Calculated properties

At the HISS level, the (11-20) surface of Ti2Au2C (R-3m) (10.6 Å film) shows an electronic DOS in a window of about ±0.2 eV centered on the Fermi energy of 0.477 states/eV per atom.
At the r2SCAN+SOC level, a neutral Si vacancy defect in tetragonal Pd₂CaGeSi (#129) (40-site supercell) shows an electronic DOS in a window of about ±0.4 eV centered on the Fermi energy of 0.432 states/eV per atom.
At the r2SCAN level, hexagonal Sn₂Al₃CoLa₃(101̄0) (#189) (film thickness 12.8 Å) shows a surface formation energy of 0.87 J/m^2.
At the HSE06 level, a thin (100)-oriented layer of AlGa₃Ba (approximately 11 Å thick, with Sn on the outermost Al sites) shows a work function of 3.69 eV.
At the HSE06 level, neutral antisite Ga on the Sc sublattice (site 2 of 2) in trigonal Al₂GaSc₃N₆ (#164) (48-site supercell) shows a theoretical widest band gap in the vicinity of the Fermi level of 2.323 eV and a theoretical energy gap between occupied and unoccupied states of 2.323 eV.
At the PBE0-1/3 level, Ge substituting for C in rhombohedral graphite (C) (R-3m) (1 in 64) shows a theoretical energy gap between occupied and unoccupied states of 0.018 eV.
According to r2SCAN-L, a neutral Ru vacancy in SrRuAgP (P4/nmm) (32-atom cell, from the pure elements) (remark: doubtful: it includes the strain energy of another functional's geometry) has an energy of formation of 1.80 eV.
According to r2SCAN+rVV10, substitutional Co on the Mo site in MoCuO₄-III (#2) (1/4 substitution) (remark: not the ground state; doubtful: the run may have ended in a false, metastable or unconverged electronic or spin state) has a net μ_spin per cell of 7 μ_B and a largest single-site spin moment (m_max) of 1.272 μ_B.
According to HSE06, neutral interstitial Pt in tetragonal Al₂PtHf₂ (#127) (relative to the pure elements, supercell of 40 atoms) (remark: doubtful: it includes the strain energy of another functional's geometry) has an energy of formation of -1.42 eV.
According to PBEsol, substitutional Sb on the Sn site (site 1 of 2) in rhombohedral Sn₂LiNaBr₆ (#146) (1/6 substitution) has a net μ_spin per cell of 1 μ_B and a largest single-site spin moment (m_max) of 0.361 μ_B.
According to PBEsol, tetragonal FeCo₂(101) (#140) (film thickness 8.6 Å) has a work function of 4.20 eV.
At the PBEsol level, a thin (100)-oriented layer of NiRu₃Y₄ (~7 Å thick ({110} of the parent cubic lattice), outermost Ni replaced by Pt) shows an electronic DOS in a window of about ±0.2 eV centered on the Fermi energy of 1.008 states/eV per atom.
At the r2SCAN+D3(BJ) level, a 2D slab of monoclinic Mo₃WSe₄Te₄ (#8) (1-layer slab) shows a heat of formation of -0.36 eV per atom.
At the PET-OMat-S (machine-learned potential) level, the (101) surface of Zr4PtGa (P4/mcc) (8.4 Å film) shows a surface formation energy of 1.62 J/m^2.
At the EV93 level, trigonal Pb₂MgS₂Se(112̄0) (#156) (film thickness 10.1 Å) shows an E_vac − E_CBM of 2.96 eV.
According to mTASK, tetragonal CuMoTiHf (#99) has a theoretical energy gap of 0.00 eV.
According to PBEsol, orthorhombic InHf₂B₂(110) (#65) (film thickness 12.1 Å) has a surface formation energy of 2.38 J/m^2.
According to PBEsol, the (311) surface of Pd3Ag (Pm-3m) (10.6 Å film) has a work function of 4.94 eV.
According to r2SCAN, a thin (001)-oriented layer of Au₂Ni (approximately 13 Å thick, with Cu on the outermost Au sites) has a magnetic moment of 0.19 Bohr magnetons per atom.
According to SevenNet-l3i5 (machine-learned potential), orthorhombic Ni₂TaHf₃ (#42) has a B_0 of 161 GPa.
At the SOGGA level, Zr substituting for Hf in Hf2MoPt (Fm-3m) (6.25% Zr) shows an electronic DOS in a window of about ±0.4 eV centered on the Fermi energy of 0.425 states/eV per atom.
At the HSE06 level, substitutional Se on the P site (next to 1 Al and 3 Ga) in monoclinic AlGa₄P₂Sb₃ (#8) (1/6 substitution) shows a theoretical energy gap between occupied and unoccupied states of 0.000 eV.
According to PET-OMat-S (machine-learned potential), orthorhombic Mn₇As₂P₂ (#38) has an isotropic aggregate V_S of 2.935 km s⁻¹ and a Debye temperature from elastic constants of 415.4 K.
According to r2SCAN+D3(BJ), substitutional Br on the Te site (site 1 of 4) in trigonal In₈Te₄Se₃S (#156) (1/12 substitution) (remark: doubtful) has an energy of substitution of 0.22 eV.